Compound & Symmetry & System & Method & Remark & Result \\
\hline
gas-phase dissociative electron attachment e⁻ + HfCpBr3 → HfCpBr2⁻ + Br & - & - & PBE0-D3(BJ)//ωB97X-D3(BJ) & not checked against measurements; a ground state's spin is unsure & thermochemical threshold at 0 K 3.55 eV \\
(101)-oriented α-cristobalite SiO$_2$ with a single-silanol surface concentration of 4.9 × 10¹⁴ cm⁻² & - & N atom (in C12H33N4Ti; bonded to 2 C and Ti; N-C 1.45 to 1.46 Å, N-Ti 1.98 Å) of reacted Ti(NEtMe)4 (turned into C12H33N4Ti (with H from the slab, on O)), adsorbed at a surface density of 0.61 × 10¹⁴ per cm² & PBEsol ΔSCF on r2SCAN+rVV10 geometries & not checked against measurements; other products may be lower & core-level N 1s binding-energy shift (relative to N bonded to 2 C and Ti in gaseous Ti(NEtMe)4) -0.06 eV \\
Al & - & migration of the Ag$_{\mathrm{Al}}$–V$_{\mathrm{Al}}$ pair, path: the lowest for long-range travel & RPBE & the same calculation in PBEsol missed its lab check & migration volume (positive if pressure raises the barrier) 3.5 Å^3; rate of change of the diffusion barrier with equibiaxial tensile strain in the (111) plane, lowest value over orientations -24 meV/%; biaxial strain sensitivity of the activation energy for migration, (111) plane, tension positive, signed maximum over orientations -9 meV/%; smallest signed change in migration barrier per unit tensile strain over all orientations, uniaxial stress along [100] -40 meV/%; maximum strain derivative of the migration barrier over orientations, uniaxial stress along [100] (tensile strain positive) 13 meV/% \\
NiCl2(10-14) & - & reaction Ni* + DME(g) → Ni(DME)* (DME = 1,2-dimethoxyethane) at a top Ni atom (originally bonded to 5 Cl), 1.44 nm² cell & r2SCAN+rVV10 & not checked against measurements & reaction energy of ligand uptake -1.24 eV \\
polar Pca2₁ ZrO$_2$ containing Mg on 3.12% of cation sites together with compensating O-site vacancies on 1.56% of O sites & - & film orientation (111), biaxial strain +1%, one Zr$_{31}$MgO$_{63}$ SQS, switching path: uniform, polar ↔ spacer layer swap & r2SCAN & the same calculation in r2SCAN+rVV10 missed its lab check; real films switch at far lower fields & theoretical intrinsic coercivity from the steepest slope of the polarization-reversal path, forward 8.0 MV/cm; intrinsic coercive field from max. dE/dP along the path, backward switching 6.5 MV/cm \\
amorphous phase of SrTiO$_3$ & - & reaction Sr-O + H2O → Sr-OH + H-O of one molecule with one Sr-O bond, for cleavage of one typical Sr–O bond of length 2.65 Å, Sr center bound to 7 O, departing O bound to 1 Ti and 3 Sr, angles at O of 101°, 116° and 125° to the bond & PBE0-D3(BJ) on r2SCAN+rVV10 geometries & not checked against measurements; a learned potential made the glass; other bonds change too; the search is unsure in glasses with a metal & energy of the pre-reaction complex relative to the gas-phase molecule and the bare glass 0.05 eV \\
CoAl & Pm-3m & free-standing 1.2 nm thick (110) film, 6 atomic layers, with 8.9 O atoms/nm² adsorbed in an ordered layer on the top face, 300 K, current along [001], by projection on atomic spheres & PBEsol & - & fraction of the ballistic conductance carried by layer 6 from the top (Al/Co) 22.2 % \\
(La, Al) co-substituted perovskite SrTiO$_3$ (1 La on Sr sites and 1 Al on Ti sites per 4 formula units) & - & lowest arrangement found, (001) film clamped to the lattice of LaNiO3, space group P2, pseudocubic axes a ≤ b, single domain at 0 K and fixed strain & PBEsol & the same calculation in r2SCAN+rVV10 missed its lab check; for one orientation of the dopants; omits the quantum motion that keeps real SrTiO3 non-polar & out-of-plane dielectric constant between fields of ±1 MV/cm 79.8; change in out-of-plane polarization from 0 to 1 MV/cm, for the stiffer sign of the field 6.87 μC/cm²; stored energy density at an out-of-plane field of 1 MV/cm in the stiffer direction 3.30 J/cm³ \\